Simulation summary

Task: estimate the r²SCAN+rVV10 result for monoclinic Cs2SSeTe (space group Cc).
Answer: crystal density 4.52 g/cm3, E_compound − E_competing phases 3 meV atom⁻¹ and energy of cohesion 3.01 eV/atom

Q: What does r²SCAN give for tetragonal Bi2LaPd (space group P4/nmm)?
A: The crystal density is 9.96 g/cm3, the E_compound − E_competing phases is 25 meV atom⁻¹, the energy of cohesion is 3.95 eV/atom and the density of states at the Fermi energy is 0.67 per eV per atom.

Task: estimate the r²SCAN+rVV10 result for monoclinic BLiO12Si5 (space group P2_1).
Answer: crystal density 2.16 g/cm3, E_compound − E_competing phases 60 meV atom⁻¹ and energy of cohesion 6.39 eV/atom

Task: estimate the r²SCAN result for La2AlO3N (space group I4mm).
Answer: crystal density 6.71 g/cm3, E_compound − E_competing phases 48 meV atom⁻¹ and energy of cohesion 6.59 eV/atom

Task: estimate the GGA-PBEsol result for tetragonal CsO2Sc (space group I-42d).
Answer: crystal density 4.33 g/cm3

Task: estimate the r²SCAN+rVV10 result for monoclinic K2SiTe4Tl2 (space group C2/c).
Answer: crystal density 5.00 g/cm3 and energy of cohesion 2.98 eV/atom

Task: estimate the r²SCAN result for Sr5Ca3Si4 (space group Pm).
Answer: crystal density 2.99 g/cm3, E_compound − E_competing phases 4 meV atom⁻¹ and energy of cohesion 3.35 eV/atom

Q: What does r²SCAN give for rhombohedral lanthanum aluminate (space group R-3c)?
A: The crystal density is 6.51 g/cm3, the E_compound − E_competing phases is -70 meV atom⁻¹ and the energy of cohesion is 6.83 eV/atom.
In the lab, it shows a density of 6.51 g/cm³ (rhombohedral perovskite).